First-principles data

| compound | symmetry | system | functional | remark | result |
|---|---|---|---|---|---|
| Hf1 Mo2 Si6 | C222 | (001) surface plane, 13.0 Å thin film | r2SCAN meta-GGA | - | surface energy 2.11 J/m2 |
| C1 Hf2 N3 Zr2 | R3m | selenium substituting for nitrogen (SeN) (next to 3 Hf and 3 Zr), 1/12 substitution | SCAN | - | average DOS within approximately ±0.4 eV of the Fermi level 0.271 states/eV per atom |
| MgGeAs2 | I-42d | - | revPBE+D3(BJ) | - | formation energy from the elements -0.18 eV/atom |
| NiAs-type PtSn | P6₃/mmc | (11-20) surface plane, 4.1 Å thin film | GGA-PBEsol | - | work function Φ 4.70 eV |
| dimanganese antimonide (Mn₂Sb) | P4/nmm | (100) surface plane, 3.9 Å thin film | GGA-PBEsol | not the ground state | average nearest-neighbor distance 2.629 Å; film thickness t from the outermost nuclear positions 2.900 Å; closest atom–atom distance 2.609 Å |
| As1 O8 P1 Sc2 | I-4m2 | - | r2SCAN meta-GGA | - | average electron effective mass 0.89 m₀ |
| YScInN3 | Pmmm | - | DFT-LDA | - | average volume per atom 12.5 Å^3/atom |
| diarsenic tritelluride (As₂Te₃) | C2/m | free-standing 2D crystal, 1 layer thick | DFT-LDA | - | EA 4.35 eV |